Mg7Cd16Zn8WSe32 [P1] was studied in r²SCAN+rVV10, where its density equals 5.16 g cm⁻³, its energy relative to competing phases equals 76 meV atom⁻¹, its cohesive energy equals 3.05 eV/atom and its DOS(EF) equals 0.00 per eV per atom. Within HSE06, La3SnN2 [C2/m] is found to have a density of 5.87 g cm⁻³ and an energy relative to competing phases of 141 meV atom⁻¹. Within r²SCAN+rVV10, Sr4MoO6 [R-3c] is found to have a density of 5.48 g cm⁻³, an energy relative to competing phases of 45 meV atom⁻¹ and a cohesive energy of 5.65 eV/atom. Within r2SCAN, Sr2MnO4 [I4/mmm] is found to have a density of 5.47 g cm⁻³, an energy relative to competing phases of -5 meV atom⁻¹ and a cohesive energy of 5.37 eV/atom. ScGeTe3 [R-3] was studied in r²SCAN+rVV10, where its density equals 5.34 g cm⁻³, its energy relative to competing phases equals -25 meV atom⁻¹ and its cohesive energy equals 3.91 eV/atom. Within optB86b-vdW, CdI2-type silicon disulfide [P-3m1] is found to have a density of 2.79 g cm⁻³ and an energy relative to competing phases of 55 meV atom⁻¹. Experiment gives SiS2 (Ibam) a density of 2 g/cm³. Within r2SCAN, MgNi2P [Pnma] is found to have a density of 5.71 g cm⁻³, an energy relative to competing phases of -14 meV atom⁻¹, a cohesive energy of 4.18 eV/atom and a DOS(EF) of 0.35 per eV per atom. Within r²SCANh, Cu16Cd7ZnSn8S32 [I-42m] is found to have a density of 4.75 g cm⁻³ and an energy relative to competing phases of 1 meV atom⁻¹.